Simulation summary

tantala (C2/m), P incorporated on the O sublattice (site 1 of 3), doped with 20% phosphorus
functional: revPBE
cell spin magnetic moment: 0.957 μB
maximum local spin moment: 0.763 μB

cubic lithium sulfide, (111) surface, 6.6 Å thick film
functional: DFT-PBE
average nearest-neighbor distance: 2.443 angstrom
distance between the top and bottom atomic planes of the slab: 4.648 angstrom
shortest interatomic contact: 2.425 angstrom

magnesium metasilicate (P1̄), Cu incorporated on the Mg sublattice, 1/6 substitution
functional: vdW-DF-C09
cell spin magnetic moment: 1 μB
maximum local spin moment: 0.606 μB

Ta₂Ti₃Si₃ (Ama2), Al incorporated on the Si sublattice (site 3 of 3), 1/12 substitution
functional: DFT (r2SCAN)
electronic DOS in a window of about ±0.4 eV centered on the Fermi energy: 0.685 states/eV per atom

zinc-blende GaP (F-43m)
functional: PET-OMat-S (machine-learned potential)
bulk modulus B: 75 GPa
lab value: bulk modulus 89 GPa (cubic)

2H β-gallium selenide, Zn incorporated on the Ga sublattice, -0.8% biaxial strain in the (0001) plane, 1/16 doping
functional: MACE-MPA-0+D3(BJ) (machine-learned potential)
ΔE_sub: 0.60 eV

silicon ditelluride (I4̄2d)
functional: DFT-PBEsol
remark: doubtful: it relaxed to a cell whose proportions differ from the given one's by over 8%
average volume per atom: 32.0 Å³/atom

δ′-dititanium nitride, C incorporated on the N sublattice, 1/10 substitution
functional: DFT-PBE
ΔE_sub: 1.90 eV

zirconium nitride (P6₃/mmc), Hf incorporated on the Zr sublattice, doped with 12.5% hafnium
functional: DFT (r2SCAN)
a-axis length: 3.180 angstrom
cell parameter along the c axis: 5.480 angstrom
average distance from the impurity site to the 6 nearest atoms: 2.266 angstrom
change in average atomic volume: -0.610 %

Cu₂Ti₄O (F4̄3m)
functional: DFT (LDA)
electronic DOS in a window of about ±0.4 eV centered on the Fermi energy: 1.048 states/eV per atom

ScAlN2 (P3m1), O substituting for N (next to 1 Al and 3 Sc), 1 in 18
functional: DFT-PBEsol
ΔE_sub: -1.76 eV

Al₂Ga₂PSb₃ (P4̄m2), neutral H interstitial, relative to the pure elements, supercell of 32 atoms
functional: DFT-PBE
remark: doubtful: it includes the strain energy of another functional's geometry
E_f: 1.37 eV